First-principles data

According to PW91, RuO2 in P42/mnm (ε_biax = +3% in the (001) plane, all other strains zero) has a mean density of states in a window of roughly ±0.2 eV centred on EF of 0.641 states/eV per atom.
According to PBEsol, Mo3Ag in Pm-3n has a mean density of states in a window of roughly ±0.2 eV centred on EF of 0.778 states/eV per atom, an arithmetic mean of the Voigt and Reuss shear moduli of 67.46 GPa, an E_Hill of 185.4 GPa, an elastic modulus C11 of 441.1 GPa, an elastic modulus C12 of 148.8 GPa and an elastic modulus C44 of 37.82 GPa.
At the LAK level, TaHfC2 in R-3m shows a mean density of states in a window of roughly ±0.2 eV centred on EF of 0.246 states/eV per atom and a mean magnitude of the group velocity on the Fermi surface of 8.389 10⁵ m/s.
According to rSCAN, hcp Ti has a mean density of states in a window of roughly ±0.2 eV centred on EF of 0.874 states/eV per atom and a mean magnitude of the group velocity on the Fermi surface of 3.234 10⁵ m/s.
At the PBE level, B2 YZn in Pm-3m (biaxially strained by -1% in the (001) plane) shows a mean density of states in a window of roughly ±0.2 eV centred on EF of 1.130 states/eV per atom, a mean magnitude of the group velocity on the Fermi surface of 2.890 10⁵ m/s, a strain energy of 1.178 meV per atom and an average in-plane stress (tensile positive) of -0.878 GPa.
At the r2SCAN level, IrCu in P-6m2 shows a mean density of states in a window of roughly ±0.2 eV centred on EF of 1.159 states/eV per atom, a mean magnitude of the group velocity on the Fermi surface of 3.088 10⁵ m/s, an arithmetic mean of the Voigt and Reuss shear moduli of 91.65 GPa, an E_Hill of 245.8 GPa, an elastic modulus C11 of 451.5 GPa and an elastic modulus C12 of 220.4 GPa.
At the r2SCAN level, BaAlSi in P-6m2 shows a mean density of states in a window of roughly ±0.2 eV centred on EF of 0.476 states/eV per atom, a mean magnitude of the group velocity on the Fermi surface of 4.734 10⁵ m/s, a direction-averaged Drude plasma frequency of 3.381 eV, an ab-plane unscreened plasma frequency of 3.806 eV, a Drude plasma frequency for light polarized along c of 2.308 eV and a (ρλ)_avg over directions of 22.55 10⁻¹⁶ Ω m².
At the LDA level, RhIrAl2 in P4/mmm (on the lattice of RhNiAl2) shows a mean density of states in a window of roughly ±0.2 eV centred on EF of 0.228 states/eV per atom and a mean magnitude of the group velocity on the Fermi surface of 4.861 10⁵ m/s.